DFT results

* monoclinic magnesium germanium nitride (MgGeN2) in #14, (010) face, film 9.8 angstroms in thickness: DFT (PBEsol) electron affinity 3.35 eV
* orthorhombic Au2BaSiSe4 in #23, tin replacing silicon, 1 of 4 replaced: MS1 computed widest gap near the Fermi level 0.931 eV, computed gap between filled and empty levels 0.931 eV
* hafnium diselenide (HfSe2), arsenic replacing selenium in a sheet, 1 of 32 replaced: DFT (r2SCAN) lattice constant a 3.764 Å, height between the outermost atoms 3.167 Å, mean distance from the doped site to its 3 nearest neighbours 2.624 Å, change in area per atom -0.612 %
* Zr3FeAl3Si2 in P31m, neutral Fe-on-Zr antisite, 27-atom cell: hybrid DFT (HSE06) (remark: doubtful: the cells may be in different spin or electronic states, so their differences needn't come from the stated change) density of states within about 0.4 eV of the Fermi level 0.341 states/eV per atom, spin polarisation near the Fermi level 7.48 %, net spin moment of the cell 7.209 μB